gas-phase dissociative electron attachment e⁻ + Ti(NMe2)3(O2CH) → Ti(NMe2)3 + O2CH⁻
functional: B2GP-PLYP-D3(BJ)//ωB97X-D3(BJ)
remark: not checked against measurements
thermochemical threshold energy at 0 K: 1.82 eV

gas-phase DEA pathway from SbH₂(NiPr₂) to the fragment anion NiPr₂⁻ and its neutral counterpart SbH₂
functional: ωB97M-V//ωB97X-D3(BJ)
remark: not checked against measurements
thermochemical threshold energy at 0 K: 1.22 eV